DFT results

CdAlAsSe [R3m], Ga substituting for Al, 1 out of 7 / HSE06 / substitution energy: 0.46 eV
VSe [Cmcm], Mg substituting for V, 1 in 16 / PBEsol / substitution energy: -0.84 eV
K2Na2SSe [P4mm], Te substituting for S, 1 out of 4 / SevenNet-l3i5 (machine-learned potential) / substitution energy: 0.35 eV
arsenic pentaselenide (As2Se5) [Fdd2], P substituting for Se (next to 1 As and 1 Se), 1 out of 20 / PBEsol / substitution energy: 1.13 eV
Pb4SnS5 [C2/m], P substituting for S (next to 5 Pb and 1 Sn), 1 out of 15 / HSE06 (remark: doubtful) / substitution energy: 1.70 eV
InAl5N3P3 [P3m1], O substituting for N (site 1 of 3), 1 out of 12 / HSE06 (remark: doubtful: it includes the strain energy of another functional's geometry) / substitution energy: -1.56 eV
Mg3Sc3CuGe2 [P31m], Pb substituting for Ge, 1 in 6 / r2SCAN-L (remark: doubtful: it includes the strain energy of another functional's geometry) / substitution energy: 1.21 eV
BaMg5Au2 [Immm], Ca substituting for Mg (2-fold site), 1 out of 20 / PET-OMat-S (machine-learned potential) / substitution energy: 0.09 eV
MgHf2Zr [P4mm], Ca substituting for Mg, 1 in 9 / PET-OMAD-S (machine-learned potential) / substitution energy: 0.71 eV
Ti3IrCo2 [P-3m1], Rh substituting for Co (site 2 of 3), 1 in 12 / r2SCAN / substitution energy: -0.69 eV
Ni3Au5 [Cmmm], Ag substituting for Au (site 1 of 3), 1 out of 20 / r2SCAN / substitution energy: -0.02 eV
IrSn [P-3m1], Ge substituting for Ir, 1 out of 18 / optB88-vdW (remark: doubtful: it includes the strain energy of another functional's geometry) / substitution energy: 0.54 eV
MgRuIrGe [F-43m], Ca substituting for Mg, 1 in 8 / r2SCAN (remark: doubtful) / substitution energy: 1.28 eV
δ-Pd2Al3, Y substituting for Pd, 1 out of 18 / r2SCAN+SOC (remark: doubtful: it includes the strain energy of another functional's geometry) / substitution energy: 3.71 eV
HfCu2Al [P6_3/mmc], Sn substituting for Al, 1 out of 8 / optB88-vdW (remark: doubtful: it includes the strain energy of another functional's geometry) / substitution energy: 0.96 eV
rutile germania [P4_2/mnm], Sn substituting for Ge, 1 out of 16 / r2SCAN / substitution energy: 0.45 eV
Sc5Pd4Si6 [C2/m], Ti substituting for Sc (12-fold site), 1 out of 10 / r2SCAN+D3(BJ) / substitution energy: 0.64 eV
diniobium carbide (Nb2C) [P-3m1], Zr substituting for Nb, 1 out of 18 / r2SCAN / substitution energy: -0.02 eV
CaZnSn [F-43m], Ga substituting for Sn, 1 out of 8 / HSE06 (remark: doubtful: it includes the strain energy of another functional's geometry) / substitution energy: 0.74 eV
GeS2 [P42/nmc], Br substituting for S, 1 in 16 / r2SCAN+rVV10 / substitution energy: 1.07 eV
Sc2ZrS3 [P6_3/mmc], Ti substituting for Zr, 1 out of 6 / N12 (remark: doubtful: it includes the strain energy of another functional's geometry) / substitution energy: 0.66 eV
gamma-magnesium orthogermanate, Lu substituting for Mg, 1 out of 8 / r2SCAN / substitution energy: 0.86 eV
In2AlN2P [Pm], Si substituting for P (next to 4 In), 1 out of 4 / r2SCAN / substitution energy: 1.78 eV
CdI2-type zirconium ditelluride, Cu substituting for Zr, 1 out of 9 / optB86b-vdW (remark: doubtful: it includes the strain energy of another functional's geometry) / substitution energy: 3.77 eV
GeSiO4 [Cmmm], Br substituting for O (next to 1 Ge and 2 Si), 1 out of 16 / PBEsol / substitution energy: 7.21 eV
Hf5Co2Pt [Fmmm], Pd substituting for Pt, 1 out of 4 / r2SCAN+SOC (remark: doubtful: it includes the strain energy of another functional's geometry) / substitution energy: 1.28 eV
Ta3WS7Se [Cm], I substituting for S (site 6 of 7), 1 out of 21 / r2SCAN+rVV10 / substitution energy: 0.52 eV
Rb2CuCl2Br2 [P2_1/c], Ag substituting for Cu, 1 out of 4 / PBEsol+D3(BJ) (remark: doubtful: it includes the strain energy of another functional's geometry) / substitution energy: 0.08 eV
TiAl3-type VPt3, Sc substituting for Pt (site 2 of 2), 1 out of 27 / PBEsol / substitution energy: -1.40 eV
AgGeTaO5 [C2/c], Na substituting for Ag, 1 in 4 / r2SCAN / substitution energy: -3.48 eV
Mn5Ir [P-62m], Ni substituting for Mn (next to 2 Ir and 10 Mn), 1 out of 30 / PET-OMat-S (machine-learned potential) / substitution energy: 0.12 eV
Sc6WSb2 [P31m], Mg substituting for Sc (11-fold site), 1 in 18 / PET-OMat-S+D3(BJ) (machine-learned potential) / substitution energy: 0.85 eV